DFT-PBEsol gives BeCdZnTe$_{3}$ [P3m1, No. 156] a cell volume per atom of 27.9 Å³/atom.